Calculated properties

Within SevenNet-0 (machine-learned potential), a sheet of Ta2Sn2Se3S5 is found to have an E_mix (reference: TaSnS4 and TaSnSe4 sheets of the same type) of -8.826 meV atom⁻¹.